First-principles data

rVV10 predicts that Nb2TiSnS8 [P-1] (remark: doubtful: the cell and its end members may not have kept one structure) has a formation energy referenced to the C2/m phases of NbSnS4 and NbTiS4 of 30.99 meV/atom.